Crystal	Symmetry	Theory	Theoretical direct gap E_g^dir [eV]
Sr2YSbO6	R-3	DFT-HSE06	5.90